{"formula": "gaseous SnMeI3", "case": "name: triiodo(methyl)tin", "xc": "binary-encounter-Bethe (BEB) theory on G0W0 levels//ωB97X-D3(BJ)", "remark": "not checked against measurements", "energy of the electron-impact ionisation cross-section maximum [eV]": 54}
{"formula": "gaseous SbCl2(NCO)", "case": "name: dichloro(isocyanato)antimony", "xc": "binary-encounter-Bethe (BEB) theory on G0W0 levels//ωB97X-D3(BJ)", "remark": "not checked against measurements", "energy of the electron-impact ionisation cross-section maximum [eV]": 73}